{"compound": "P substitution for Al at the coincidence-lattice interface between RhAl(110) and O-terminated α-quartz SiO2(0001)", "system": "one impurity atom per 1.25 nm², near-coincidence match of 10:6 surface cells, in-plane rotation 0°, misfit accommodated by straining SiO2 0.9% and -1.1%", "method": "RPBE", "remark": "not checked against measurements; an idealized interface, with no sites tried inside the SiO2; the partner has distorted", "min E_seg vs. substitutional solute in bulk RhAl (E_seg < 0: segregation favored) [eV]": -1.55}
{"compound": "CH3NH2 on CsCl-type RuSi(110) terminated by both Ru and Si", "method": "RPBE//rev-vdW-DF2", "remark": "the same calculation in rev-vdW-DF2 missed its lab check on binding energies", "adsorption free energy in the harmonic approximation at 200 °C and 10 Pa [eV]": 0.77, "adsorption free energy in the harmonic approximation at 300 °C and 10 Pa [eV]": 1.02, "adsorption free energy in the harmonic approximation at 400 °C and 10 Pa [eV]": 1.26}
{"compound": "one S atom filling a single Sc vacancy 4.9 Å beneath the Al/Sc-terminated (111) facet of Al3Sc", "system": "S does not stay on-site when relaxed", "method": "rev-vdW-DF2", "remark": "this method missed its lab check on pure metals", "S-for-Sc substitutional energy with μ(S) = E(H2S, gas) − E(H2, gas) and μ(Sc) = E(solid Sc) per atom [eV]": 2.26}
{"compound": "IrMo2B2", "space_group": "Pnnm", "system": "r2SCAN-optimized geometry with lattice parameters c < a < b", "method": "LAK", "resistivity–mean free path product for transport along a, constant-λ approximation [×10⁻¹⁶ Ω m²]": 18.9, "ρλ along the b axis at constant λ [×10⁻¹⁶ Ω m²]": 11.6, "resistivity–mean free path product for transport along c, constant-λ approximation [×10⁻¹⁶ Ω m²]": 16.3, "resistivity-mean free path product ρλ in the constant-λ approximation (from the orientationally averaged conductivity) [×10⁻¹⁶ Ω m²]": 15.0}
{"compound": "Hf0.5Zr0.5O2 in the polar orthorhombic Pca2_1 structure with La replacing 3.12% and Ga replacing 3.12% of the cations, charge-balanced by vacancies on 1.56% of the O sites", "system": "unstressed, a single quasi-random Hf15Zr15LaGaO63 supercell, uniform P reversal in which polar and spacer layers trade places", "method": "r²SCAN+rVV10", "remark": "not checked against measurements; the band's highest image may be no saddle; another path to the same state is lower", "barrier height for polarization switching [meV per formula unit]": 90.0}
{"compound": "3-atom Mo cluster adsorbed on Si(111) whose top Si atoms each carry one CH3", "system": "minimum-energy configuration found, non-reacted with the surface", "method": "r²SCAN+rVV10", "remark": "this method missed its lab check; an atom lies within the surface; includes the cost of raising sunken adatoms to the surface; rests on an intact structure that is metastable against reacting with the surface", "energy gain per atom on clustering of isolated adatoms (positive if clustering is favourable) [eV]": -0.23, "detachment energy of one atom to an isolated adatom [eV]": 0.08}
{"compound": "Mg at a Σ = 7 (321)[-111] symmetric tilt boundary in BCC Mo", "system": "ground-state solute position, one solute per 0.93 nm² of boundary", "method": "r2SCAN meta-GGA", "nearest Mo neighbour distance from the Mg solute [Å]": 2.79, "net Bader charge of the Mg solute [e]": 1.56, "atomic volume of the Mg solute (Voronoi) [Å³]": 19.4}
{"compound": "bare TiN(100)", "system": "intact adsorbed TiCl4, coverage 0.86 per nm²", "method": "r²SCAN on r²SCAN+rVV10 geometries", "work function Φ of the adsorbate/substrate system [eV]": 3.95}
{"compound": "monoclinic HfO2", "space_group": "P21/c", "system": "Mo on Hf's site, net spin 2 μB at charge 0 and 3 μB at charge -1", "method": "DD-r²SCAN", "remark": "such values missed their lab check", "PL FWHM (0 K, electron capture, initial charge 0) [eV]": 0.60}
{"compound": "isolated neutral P–Kr atom pair", "system": "lowest-energy state found, with respect to the isolated atoms", "method": "scalar-relativistic Hartree-Fock", "remark": "not checked against measurements", "interaction potential at an internuclear distance of 3 Å [eV]": 0.457, "interaction potential at an internuclear distance of 3.25 Å [eV]": 0.229, "interaction potential at an internuclear distance of 3.5 Å [eV]": 0.113}
{"compound": "electron-attachment-induced OH loss from gas-phase SnCl(OH)3 giving SnCl(OH)2⁻", "method": "CCSD(T)//ωB97X-D3(BJ)", "remark": "not checked against measurements", "0 K thermochemical limit for the reaction [eV]": 0.32}
{"compound": "4H-silicon carbide", "space_group": "P63mc", "system": "complex formed by the F interstitial and a F-on-C substitution (F_i–F_C), 4H polytype, charge +2, on the C site with 4 Si at 1.89 Å, atom: Si with 1 F at 1.80 Å and 3 C at 1.82 to 1.85 Å, 1.8 Å from the defect", "method": "r2SCAN meta-GGA", "QTAIM atomic charge of Si in the ground state [e]": 2.80, "change in Si Bader charge relative to the perfect crystal [e]": 0.06}
{"compound": "clean (0001) surface of ruthenium", "system": "reaction [C6H5N]H* + Ru(EtCp)(dmpd) → [C6H5N]Ru(EtCp)* + Hdmpd (Ru(EtCp)(dmpd) = (2,4-dimethylpentadienyl)(ethylcyclopentadienyl)ruthenium) at a full inhibitor layer of aniline (bound by aniline → C6H6N* + ½ H2; 1.9 per nm²), 1.57 nm² surface unit cell, gas-phase pressure of 10 Pa", "method": "transition-state theory on optB88-vdW//r²SCAN+rVV10", "remark": "not checked against measurements; with estimated vibrations", "log10 of the net rate per site in s⁻¹ at 150 °C, ignoring competing reactions": -10.1, "log10 of the net rate per site in s⁻¹ at 250 °C, ignoring competing reactions": -8.4, "log10 of the net rate per site in s⁻¹ at 350 °C, ignoring competing reactions": -7.2}
{"compound": "SiHOC(CH3)(CHC(CH3)(O)) adsorbed on Si-terminated MnP-type RhSi(011) (axes b < a < c)", "method": "rev-vdW-DF2", "remark": "this method missed its lab check", "formation energy with CH4(g), H2O(g), SiH4(g) and H2(g) as reference species [eV]": 2.08}
{"compound": "2H-aluminum nitride", "system": "As-on-Al substitution (As_Al), charge -2, atom: Al with 5 N at 1.93 to 2.08 Å, 4.6 Å from the defect", "method": "r²SCAN ΔSCF", "remark": "such values missed their lab check, which had only other elements", "ΔBE(Al 2p) vs. defect-free bulk [eV]": -0.81, "initial-state Al 2p binding-energy shift with respect to the pristine crystal [eV]": -0.68, "ΔEB(Al 2p) due to final-state effects (vs. the pristine host) [eV]": -0.13}
{"compound": "amorphous TiO2 with 4.1 OH per nm², carrying the product of O-H* + MoF6 → O-MoF5* + HF (with that O pulled off the surface in the product's settled form)", "system": "H2 adsorbed, 1.46 nm² surface unit cell", "method": "HSE06-D3(BJ)//r²SCAN+rVV10", "remark": "not checked against measurements; one patch of a glass that a learned potential made; the precursor's own reaction is doubtful; the reference surface relaxed to a lower form", "E_ads of the molecule (negative = bound) [eV]": -0.04}
{"compound": "AlB2-type yttrium diboride", "system": "crystal structure from r2SCAN", "method": "LAK", "resistivity–mean free path product for transport along a, constant-λ approximation [×10⁻¹⁶ Ω m²]": 11.6, "resistivity–mean free path product for transport along c, constant-λ approximation [×10⁻¹⁶ Ω m²]": 15.5, "resistivity-mean free path product ρλ in the constant-λ approximation (from the orientationally averaged conductivity) [×10⁻¹⁶ Ω m²]": 12.7}
{"compound": "an isolated pair of neutral Ge and Cs atoms", "system": "lowest electronic state found, head-on collision, by centre-of-mass energy", "method": "scalar-relativistic LDA", "remark": "not checked against measurements", "minimum interatomic separation R_min in a collision at 1000 eV [Å]": 0.665, "minimum interatomic separation R_min in a collision at 3000 eV [Å]": 0.4699}
{"compound": "dissociation of RhCl(CO)2* into RhCl(CO)* and CO* on the Rh(111) surface precovered with CO at 7.9 nm⁻²", "system": "1.01 nm² surface supercell", "method": "optB88-vdW//rev-vdW-DF2", "remark": "the same calculation in rev-vdW-DF2 missed its lab check on clean surfaces' barriers; any barrier to entering the layer is left out", "apparent activation energy relative to the gas-phase reactant [eV]": -1.95}
{"compound": "Si3N4 on polar Al0.25Ga0.75N surfaces", "system": "N atom (bonded to 3 Ga at 1.86 to 1.87 Å; 5.6 Å from the defect's centre; 0.8 Å into the Al0.25Ga0.75N from the interface at the N face (000-1) of Al0.25Ga0.75N) at an N vacancy (charge -1; 1.4 Å into the amorphous Si3N4 from the interface at the N face (000-1) of Al0.25Ga0.75N) in a stack", "method": "HSE06 hybrid DFT", "remark": "one small model of the interface", "ground-state N partial charge from intrinsic atomic orbitals [e]": -0.92}
{"compound": "gaseous CH3CH(CH3)NCCHNC(CH3)CH3", "system": "10 Pa in N2 carrier gas at 100 Pa", "method": "unimolecular rate theory on PBE0-D3(BJ)", "remark": "the same calculation in ωB97M-V missed its lab check on main-group rates; faster routes may be missing", "upper-limit log10 k_tot (k_tot in s⁻¹), single-step unimolecular dissociation, all channels, 100 °C": -5.0, "upper-limit log10 k_tot (k_tot in s⁻¹), single-step unimolecular dissociation, all channels, 200 °C": 0.5, "upper-limit log10 k_tot (k_tot in s⁻¹), single-step unimolecular dissociation, all channels, 300 °C": 3.8, "upper-limit log10 k_tot (k_tot in s⁻¹), single-step unimolecular dissociation, all channels, 400 °C": 5.5, "minimum possible temperature for the overall single-step unimolecular decomposition rate to reach 0.01 s⁻¹ [°C]": 150}
{"compound": "splitting of the Si–Si bond of the SiGe model cluster Si(GeH3)(SiH3)(OH)-SiH3 with water as both reactant and solvent", "system": "adduct-free direct route in pure H₂O, 3 explicit waters in addition to the reactants", "method": "ωB97M-V/SMD//B3LYP-D4", "remark": "this method missed its lab check", "electronic energy ΔE of the prereaction complex referenced to the free reactants [kJ/mol]": -33.7, "electronic energy of the first transition state relative to the separated reactants (Si-O forms, Si-Si breaks and H transfer) [kJ/mol]": 60.5, "electronic energy of intermediate IM (target bond cleaved, entering group bonded to the central atom) measured from the separated-reactant limit [kJ/mol]": 54.7, "electronic energy of TS2 (H transfer) relative to the separated reactants [kJ/mol]": 63.5, "product complex (PC) electronic energy relative to infinitely separated reactants [kJ/mol]": -116.0}
{"compound": "amorphous InGaZnO_x (In/Ga/Zn molar ratio 3/1/2)", "system": "O atom (bonded to 1 In, 1 Ga and 1 Zn; 3.79 Å from the defect) at an O vacancy (charge 0; the missing O was bonded to 1 In and 3 Zn; nearest metals In at 1.7 Å, Zn at 2.0 Å, Zn at 2.3 Å, Zn at 2.5 Å and Zn at 3.4 Å)", "method": "LAK on r²SCAN geometries", "remark": "such values missed their lab check; a learned potential made the glass; it may ionize in a larger cell", "electric quadrupole coupling constant C_Q of the O-17 nucleus [MHz]": 4.62}
{"compound": "an isolated pair of neutral Ne and Hg atoms", "system": "lowest electronic state found, relative to the separate atoms", "method": "scalar-relativistic PBE0", "remark": "not checked against measurements", "interaction potential at an internuclear distance of 0.6 Å [eV]": 681.8, "interaction potential at an internuclear distance of 0.7 Å [eV]": 401.3, "interaction potential at an internuclear distance of 0.8 Å [eV]": 246.4, "interaction potential at an internuclear distance of 0.9 Å [eV]": 156.1, "interaction potential at an internuclear distance of 1 Å [eV]": 101.4, "interaction potential at an internuclear distance of 1.1 Å [eV]": 66.60}
{"compound": "α-cristobalite SiO2(101) with 4.9 single silanols per nm²", "system": "etch step (*O)2SiF2 + MeOH(g) → (*O)SiF2(OCH3) + *OH (MeOH breaking the Si-O back bond; once the site has reacted with 1 HF), 1.63 nm² cell", "method": "transition-state theory on rev-vdW-DF2//r²SCAN+rVV10", "remark": "r2SCAN+rVV10 missed its lab check on barriers; a higher saddle may lie on the way", "log10 reaction rate (s⁻¹ per free site, from gas, 1 Torr, 250 °C)": -3.1, "log10 reaction rate (s⁻¹ per free site, from gas, 1 Torr, 600 °C)": -1.4, "log10 of the rate constant in s⁻¹ for reaction from the adsorbed state at 25 °C": -7.0, "log10 of the rate constant in s⁻¹ for reaction from the adsorbed state at 250 °C": 0.9, "log10 of the rate constant in s⁻¹ for reaction from the adsorbed state at 600 °C": 5.1}
{"compound": "nickel monoboride (NiB)", "space_group": "Cmcm", "method": "r²SCAN + Boltzmann transport", "remark": "this method missed its lab check", "a-axis phonon-limited resistivity at 673 K [μΩ-cm]": 31.6, "phonon-limited electrical resistivity along b at 673 K [μΩ-cm]": 25.4, "electron-phonon resistivity at 673 K along [001] [μΩ-cm]": 21.9, "average electrical resistivity over crystal directions at 673 K, phonon scattering only [μΩ-cm]": 25.7}
{"compound": "clean (111) surface of copper", "system": "reaction Hf(NMe2)4 → C8H23HfN4* + H* (by C-H scission; Hf(NMe2)4 = tetrakis(dimethylamido)hafnium) at a full inhibitor layer of acetylacetone (enol) (bound by Hacac → C5H7O2* + ½ H2; 2.7 per nm²), less one molecule per cell,, 1.48 nm² surface unit cell, gas-phase pressure of 10 Pa", "method": "transition-state theory on r²SCAN+rVV10", "remark": "not checked against measurements; assumes that the H is carried off; no path to this product was searched; the inhibitors move aside, over an unknown barrier; with estimated vibrations", "log10 of the net rate per site in s⁻¹ at 150 °C, ignoring competing reactions": -5.3, "log10 of the net rate per site in s⁻¹ at 250 °C, ignoring competing reactions": -5.3, "log10 of the net rate per site in s⁻¹ at 350 °C, ignoring competing reactions": -5.3}
{"compound": "the gas-phase reaction [TiBr4]2 → 2 TiBr4", "method": "ωB97M-V//PBE0-D3(BJ)", "remark": "not checked against measurements; the dimer is a loose pair", "Δ_dissH(298 K) [kJ/mol]": 12.9, "Gibbs energy change on reaction at 298 K and 1 bar [kJ/mol]": -33, "Gibbs energy change on reaction at 500 K and 1 bar [kJ/mol]": -70, "Gibbs energy change on reaction at 700 K and 1 bar [kJ/mol]": -107}
{"compound": "bare W(110)", "system": "reaction Mo(NMe2)4 → C8H23MoN4* + H* (by C-H scission; Mo(NMe2)4 = tetrakis(dimethylamido)molybdenum) at a full inhibitor layer of acetylacetone (enol) (bound by Hacac → C5H7O2* + ½ H2; 2.7 per nm²), 1.48 nm² cell, gas at 10 Pa", "method": "transition-state theory on rev-vdW-DF2//r²SCAN+rVV10", "remark": "not checked against measurements; a product has no bond to the surface, and might desorb; assumes that the H is carried off; with estimated vibrations", "log10 of the net rate per site in s⁻¹ at 150 °C, ignoring competing reactions": -19.8, "log10 of the net rate per site in s⁻¹ at 250 °C, ignoring competing reactions": -17.2, "log10 of the net rate per site in s⁻¹ at 350 °C, ignoring competing reactions": -15.4}
{"compound": "β-silicon nitride", "system": "complex formed by a N vacancy and Si on the N site (V_N–Si_N), at N sites with 3 Si neighbors (average 1.73 Å) and 3 Si neighbors (average 1.74 Å), spin moment 1 μB in the +1 charge state and 0 μB in the 0 charge state, with the 0 charge state in a metastable structure", "method": "HSE06 hybrid DFT", "(+/0) charge transition level above the VBM [eV]": 1.99, "(+/0) charge transition level below the CBM [eV]": 3.78}
{"compound": "gaseous BH2(NHtBu)", "system": "name: (tert-butylamino)borane", "method": "r²SCAN-D4//ωB97X-D3(BJ)", "remark": "this method's mean absolute error is over its lab check's limit", "vertical ionisation energy (VIE) [eV]": 9.61}
{"compound": "SiO2 on 3C-SiC(001)", "system": "Si atom (bonded to 4 C at 1.86 to 1.92 Å; 2.9 Å into the 3C-SiC from the interface) in a stack", "method": "HSE06 ΔSCF", "remark": "atoms' shifts narrowly missed their lab check; one small model of the interface; the frozen core made Si's shifts 12% too large in test molecules", "core-level Si 2p binding-energy shift (relative to the mean line inside the 3C-SiC) [eV]": 0.08}